Computed values

Q: What does PET-OMAD-S (machine-learned potential) give for Zr2Nb3MoN6 [Amm2]?
A: The bulk modulus is 276 GPa.

Q: What does PET-OMat-S (machine-learned potential) give for Ti3Ni3Ge2Si [P-62m]?
A: The bulk modulus is 158 GPa.

Task: estimate the PBEsol result for Ca2RhIn3 [P63/mmc].
Answer: bulk modulus 67 GPa

Task: estimate the PET-OMat-S (machine-learned potential) result for Ta2VO6 [P-31m].
Answer: bulk modulus 121 GPa

Task: estimate the PBEsol result for Co5Cu [P-6m2].
Answer: bulk modulus 228 GPa

Task: estimate the PET-OMat-S (machine-learned potential) result for BiLa$_4$SbAsTe [#2].
Answer: bulk modulus 54 GPa

Task: estimate the r²SCAN result for Pd$_2$Ni$_2$Pt$_4$Mg [#44] (remark: doubtful).
Answer: bulk modulus 189 GPa

Q: What does MACE-MPA-0 (machine-learned potential) give for FeAg4Pd2Cu2 [Cm]?
A: The bulk modulus is 110 GPa.

Task: estimate the MACE-MPA-0+D3(BJ) (machine-learned potential) result for InBiSb$_2$Se$_6$ [#8].
Answer: bulk modulus 37 GPa

Task: estimate the HSE06 result for BaAsP$_2$ [#2].
Answer: bulk modulus 42 GPa

Task: estimate the PET-OMat-S (machine-learned potential) result for In$_4$AsSb$_3$ [#12].
Answer: bulk modulus 46 GPa

Q: What does SevenNet-0 (machine-learned potential) give for Ca3Sn5 [Cmcm]?
A: The bulk modulus is 32 GPa.